Within r2SCAN on HSE06 geometries, Hf on In's site next to interstitial O in InGaZnO4 [P2/m] (Ga and Zn ordered in rows, charge 0, spin 1/2, on the In site with 6 O at a mean 2.19 Å, about Cs symmetry, nucleus: Ga with 5 O at 1.87 to 2.16 Å, 4.45 Å from the atom with the most spin, mean of 2 alike) (remark: this charge is never the stable one; the isotropic part lacks core polarization; in a test radical the isotropic part was over 25% off the all-electron value) is found to have an isotropic hf interaction constant a of ⁶⁹Ga of -1.76 MHz and a ⁶⁹Ga anisotropic hyperfine parameter b (A∥ = a + 2b) of 0.23 MHz.
Within r2SCAN+rVV10, t-ZrO2 (space group P42/nmc) co-doped with 12.5% Al and 6.25% Si on cation sites plus 3.12% compensating V_O per O site (zero stress, one Zr26Al4Si2O62 special quasirandom structure (SQS)) is found to have a crystal volume per cation-sublattice site of 32.55 Å³.
Si3H8 adsorbed on dried amorphous SiO2, with strained, exposed Si and 1.4 free OH per nm² (1.45 nm² cell) was studied in r2SCAN+rVV10 (remark: one patch of a glass that a learned potential made; the slab has a lower form), where its minimum H(molecule)–Si(surface) distance equals 2.94 Å.
A germanium-for-indium substitution in zinc-blende InAs [F-43m] (charge state +1, free-carrier scattering neglected, defect concentration 1 × 10²⁰ cm⁻³) was studied in r2SCAN + T-matrix and Boltzmann transport (remark: this method missed its lab check on dopants that give free carriers; the defect's scattering is probably a little low; the host's gap nearly or wholly closes in this functional), where its relative lowering of the 300 K lattice thermal conductivity equals 22 % and its increase in inverse thermal conductivity at 300 K equals 12 m K/kW.
The reaction aniline → aniline* (which only swaps a proton with the surface) on amorphous TiO2 with 4.1 OH per nm² (1.46 nm² cell) was studied in r2SCAN+rVV10 (remark: this method missed its lab check on barriers; one patch of a glass that a learned potential made; the saddle may be that of another motion; the step only swaps a proton, and leaves the molecule whole), where its activation barrier from the adsorbed state equals 1.17 eV and its transition-state energy relative to the separated reactants equals -0.13 eV.
Within rev-vdW-DF2, HCl adsorbed on Al-terminated θ-CuAl2(001) precovered with 9.6 Cl per nm² (1.46 nm² cell) (remark: the surface itself rearranges; the layer has a lower arrangement that the search missed; may include a further rebuilding of the surface) is found to have a total net Bader charge summed over the adsorbate atoms of -0.03 e, a work function change upon adsorption, ΔΦ of 0.06 eV and an upper end of the adsorbate's harmonic vibrational spectrum of 2541 cm⁻¹.
B on Ga's site next to a vacancy of Ga in wurtzite GaN [P63mc] (charge -2, spin 1/2, about C1 symmetry, nucleus: Ga with 4 N at 1.93 to 1.99 Å, 1.99 Å from the atom with the most spin) was studied in DD-PBE0 on HSE06 geometries, where its ⁶⁹Ga quadrupolar coupling constant C_Q equals 17.3 MHz and its ∫(ρ↑ − ρ↓) dV over the atom's Voronoi cell equals -0.006 electrons.
the gas-phase association complex of Al(CH3)3 and Si(OH)2(OSiH3)2 preceding formation of Al(OSi(OH)(OSiH3)2)(CH3)2 with loss of CH4 (singlet; second reactant: a molecular model of a geminal silanol; surface modeled: silica) was studied in ωB97X-D3(BJ), where its ΔS(298 K, 1 bar) relative to separated reactants equals -194.4 J/(mol K) and its Hirshfeld partial charge summed over the first reactant's atoms equals -0.23 e.